Calculated properties

Task: estimate the DFT-r2SCAN result for the (001) surface of CaIrO3 in Pnma.
Answer: γ_surf 1.50 J m-2

Task: estimate the Boltzmann equation in r2SCAN result for BeAg2SiTe4 in I-4.
Answer: ratio of coherence conductivity κ_c to total lattice thermal conductivity κ_L at 300 K (BTE with the r2SCAN functional) 5.85 %, lattice thermal conductivity anisotropy κ_max/κ_min at 300 K (r2SCAN) 1.19, lattice thermal conductivity along the least conductive direction at 300 K (r2SCAN) 1.39 W m⁻¹ K⁻¹, mean phonon Γ/ω (r2SCAN, 300 K) 2.7 % and directionally averaged lattice thermal conductivity κ_L at 300 K from the r2SCAN phonon BTE 1.57 W m⁻¹ K⁻¹

Task: estimate the DD-RSH-CAM with spin-orbit coupling result for B20 ruthenium monosilicide.
Answer: calculated DD-RSH-CAM direct–fundamental gap difference E_g,dir − E_g 0.10 eV

Task: estimate the r2SCANh result for InBiO2 in P63/mmc.
Answer: calculated energy gap 0.00 eV

Task: estimate the DFT-r2SCAN result for Ni7Co5 in Cmmm.
Answer: calculated energy gap 0.00 eV

Q: What does DFT-HSE06 give for monazite-type terbium(III) phosphate (remark: 4f levels left out)?
A: The calculated energy gap is 7.77 eV.

Q: What does r2SCAN with the gap of HSE06, with independent particles give for CrGaSe3 in Pnma?
A: The extinction coefficient κ of the film at a wavelength of 248 nm is 1.55 and the film refractive index at 248 nm is 2.40.

Task: estimate the Meep, on r2SCAN result for Cu22Si7 in Fm-3m.
Answer: extinction ratio of the wire grid at 365 nm 32.4 dB and WGP transmittance at 365 nm 66 %